Simulation summary

amorphous Ta-Ti-Bi-Zr-O (cation ratio Ta:Ti:Bi:Zr = 38:30:20:12)
functional: r²SCAN with HSE06's shift
remark: a learned potential made the glass
calculated Tauc band gap: 4.05 eV
n(633 nm): 2.274

amorphous Si50La26Zr16B8 oxynitride with 20% N
functional: r²SCAN+rVV10
remark: a learned potential made the glass
mass density: 4.252 g cm⁻³
Young's modulus of elasticity: 93.1 GPa
mean cationic coordination number ⟨CN⟩: 5.09
average nearest-neighbor bond length: 2.070 Å
formation energy E_f: -2.87 eV/atom

amorphous germanium-tellurium-selenium-sulfur (32 at.% Ge, 50 at.% Te, 13 at.% Se and 5 at.% S)
functional: r²SCAN with HSE06's shift
remark: a learned potential made the glass; this method failed a lab check: Tauc gap, between like materials
calculated Tauc band gap: 0.683 eV

amorphous Bi-Pb-Ba-O (cation ratio Bi:Pb:Ba = 43:37:20)
functional: r²SCAN with HSE06's shift
remark: a learned potential made the glass
calculated Tauc band gap: 2.87 eV
n(633 nm): 2.238

amorphous silver-germanium-tellurium-selenium (7 at.% Ag, 26 at.% Ge, 43 at.% Te and 24 at.% Se)
functional: r²SCAN+rVV10
remark: a learned potential made the glass
mass density: 5.432 g cm⁻³
Young's modulus of elasticity: 25.5 GPa
mean number of nearest neighbours: 2.98
average nearest-neighbor bond length: 2.633 Å
formation energy E_f: -0.0203 eV/atom

Si₀.₉₄Ca₀.₀₆OxNy glass (N/(N+O) = 0.5)
functional: r²SCAN+rVV10
remark: a learned potential made the glass
mass density: 2.753 g cm⁻³
Young's modulus of elasticity: 153 GPa
mean cationic coordination number ⟨CN⟩: 4.10
average nearest-neighbor bond length: 1.765 Å
formation energy E_f: -1.94 eV/atom

amorphous La50Nb38Zr12 oxide
functional: r²SCAN+rVV10
remark: a learned potential made the glass
mass density: 5.632 g cm⁻³
Young's modulus of elasticity: 85.4 GPa
mean cationic coordination number ⟨CN⟩: 6.51
average nearest-neighbor bond length: 2.282 Å
formation energy E_f: -3.44 eV/atom

amorphous Si35.1La2.2O40.7N21.9
functional: DFT-r2SCAN
remark: a learned potential made the glass
low-frequency dielectric constant: 6.46

amorphous Ge17Ag5Se50S28
functional: r²SCAN with HSE06's shift
remark: a learned potential made the glass
n(1550 nm): 2.532

amorphous Pb-doped TeO2 (10 cation % Pb)
functional: DFT-r2SCAN
remark: a learned potential made the glass
low-frequency dielectric constant: 25.0

amorphous germanium-tellurium-selenium (25 at.% Ge, 29 at.% Te and 46 at.% Se)
functional: DFT-r2SCAN
remark: a learned potential made the glass
low-frequency dielectric constant: 12.9

amorphous arsenic-selenium (41 at.% As and 59 at.% Se)
functional: r²SCAN with HSE06's shift
remark: a learned potential made the glass
n(1550 nm): 2.903